Within r2SCAN+D3(BJ)-ATM, a neutral Ru vacancy (V_Ru) (12-fold site) in zirconium ruthenium germanide (Zr4Ru7Ge6) (Im-3m) (34-atom cell) is found to have an average DOS within approximately ±0.4 eV of the Fermi level of 0.525 states/eV per atom.